Calculated properties

DFT (PBEsol) run on Ta2WC3 (P-3m1) finished: enthalpy of formation = -0.38 eV per atom
DFT (PBE) run on tetragonal Ir2ZnC2 (I4/mmm) finished: enthalpy of formation = 0.65 eV per atom